DFT results

Task: estimate the r2SCAN result for CaNiSn2 in P21/m.
Answer: resistivity times mean free path along worst axis 19.2 ×10⁻¹⁶ Ω m²

Task: estimate the r2SCAN+U+rVV10 result for CsTlMn2Cl6 in C2/c (remark: elastically unstable).
Answer: elastic constant (C11) 17.9 GPa, elastic constant (C12) 8.9 GPa, elastic constant (C13) 7.2 GPa, elastic constant (C22) 12.7 GPa, elastic constant (C23) 6.7 GPa and elastic constant (C33) 16.0 GPa

Task: estimate the r2SCAN result for SrPdSn in P21/c, #14.
Answer: permittivity at 633 nm (ε1) -4.7 and permittivity at 633 nm (ε2) 18

Task: estimate the HSE06 result for Ac4Cu3GaO12 in Im-3m, #229.
Answer: sizes of the largest moments within atomic spheres (Cu) 1.00 μB and sizes of the largest moments within atomic spheres (O) 0.12 μB

Task: estimate the r2SCAN+U+rVV10 result for FeCrO2F2 in Pmm2, #25.
Answer: mean Bader charge (Fe) 1.99 e, mean Bader charge (Cr) 1.94 e, mean Bader charge (O) -1.23 e and mean Bader charge (F) -0.73 e

Task: estimate the r2SCAN+rVV10 result for C7H6BrN3O in P-1, #2.
Answer: gap slope with pressure -114 meV/GPa, calculated gap slope with log volume 1.63 eV, calculated least direct gap slope with log volume 1.44 eV and hydrostatic bulk modulus 14.3 GPa

Task: estimate the r2SCAN shifted to the HSE06 gap result for CmSi3N5 in P212121, #19.
Answer: refractive index at long wavelengths 2.14, electronic permittivity 4.57, refractive index at 589 nm 2.18, birefringence at long wavelengths 0.011, birefringence at 589 nm 0.011 and Abbe number 39

Task: estimate the r2SCAN result for Ni9Zn2Al in P4/mmm.
Answer: field gradient Vzz (Zn) 0.20 ×10²¹ V/m², field gradient's asymmetry (Zn) 0.00, quadrupole coupling size (Zn) 0.598 MHz, highest NQR line (Zn) 0.179 MHz, field gradient Vzz (Al) -0.18 ×10²¹ V/m² and field gradient's asymmetry (Al) 0.00